[r²SCAN+rVV10] SnSi4CGe4 [Imm2] (remark: doubtful: it includes the strain energy of another functional's geometry): formation energy from the elements = 0.23 eV atom⁻¹
[MACE-MPA-0 (machine-learned potential)] cubic FeGa4 [Im-3m, No. 229]: formation energy from the elements = -0.22 eV atom⁻¹
[PW91] zeta′-Au5Sn: formation energy from the elements = -0.05 eV atom⁻¹ [observed: formation enthalpy -34.8 kJ/mol (ζ′, hcp)]
[GGA-PBE] trigonal WReS3Te [P3m1, No. 156] (remark: doubtful: it includes the strain energy of another functional's geometry): formation energy from the elements = -0.32 eV atom⁻¹
[GGA-PBE] monoclinic HfTi3Ge2Si6 [P2, No. 3]: formation energy from the elements = -0.48 eV atom⁻¹
[LDA] orthorhombic RuCo3Si8 [Cmmm, No. 65] (remark: doubtful: it includes the strain energy of another functional's geometry): formation energy from the elements = -0.52 eV atom⁻¹
[MS2] TiSnSe2Te2, sheet (remark: doubtful: it includes the strain energy of another functional's geometry): formation energy from the elements = -0.57 eV atom⁻¹
[GGA-PBEsol] half-Heusler HoPtSb: formation energy from the elements = -1.17 eV atom⁻¹
[LDA] cubic PdNi2Sn [Fm-3m, No. 225] (remark: doubtful: it includes the strain energy of another functional's geometry): formation energy from the elements = -0.20 eV atom⁻¹
[PBE+U] orthorhombic Cs2SnCoO3 [Pnma, No. 62]: formation energy from the elements = -1.52 eV atom⁻¹
[LDA] trigonal FeSnN2 [P3m1, No. 156]: formation energy from the elements = -0.08 eV atom⁻¹
[rev-vdW-DF2] ZrNbMo2N4 [P2/m] (remark: doubtful: it includes the strain energy of another functional's geometry): formation energy from the elements = -0.95 eV atom⁻¹